Compound & Space group & Case & Method & Remark & Thermodynamically stable defect charge state at the core, midgap Fermi level [e] & Ground-state charge of the defect in bulk material away from the dislocation, E$_{F}$ at the middle of the band gap [e] & Core-site defect level (+1/0) above bulk E$_{v}$ [eV] & +3/+2 charge-state transition energy in the bulk crystal, away from the dislocation, referenced to the bulk valence band edge [eV] & +2/0 charge-state transition energy in the bulk crystal, away from the dislocation, referenced to the bulk valence band edge [eV] \\
\hline
SiC & P63mc & interstitial Si at the threading edge (a-type) dislocation, 4H polytype, Burgers vector 1/3⟨11-20⟩, line along [0001], glide plane (1-100), lowest core structure found, one defect per 10.1 Å of line & HSE06 on r2SCAN geometries & not checked against measurements & 0.00 & 2 & 1.36 & 0.87 & 2.17 \\